Calculated properties

crystal & system & method & remark & (+1/0) charge transition level above the VBM of Si$_{0.75}$Ge$_{0.25}$ [eV] & depth of the (+1/0) level below the Si$_{0.75}$Ge$_{0.25}$ conduction band minimum [eV] & E(+1/0) − E$_{V}$, with E$_{V}$ of amorphous SiO$_{2}$ [eV] & E$_{c}$ − E(+1/0), amorphous SiO$_{2}$ [eV] & E(+1/0) − E$_{V}$, with E$_{V}$ of amorphous HfO$_{2}$ [eV] & E$_{c}$ − E(+1/0), amorphous HfO$_{2}$ [eV] \\
\hline
Si dangling bond with back-bonds to two Si and one Ge near the interface between the HfO$_{2}$/SiO$_{2}$ bilayer and Si$_{0.75}$Ge$_{0.25}$(001) pseudomorphic to Si & distance into Si$_{0.75}$Ge$_{0.25}$ from interface 1: 0.5 Å (upper (001) face of Si$_{0.75}$Ge$_{0.25}$, SiO$_{2}$ overlayer) & DFT-HSE06 & one site in one model; one charge is only metastable; this method failed its lab check on Si and SiC & -0.08 & 1.00 & 4.13 & 3.34 & 3.37 & 2.18 \\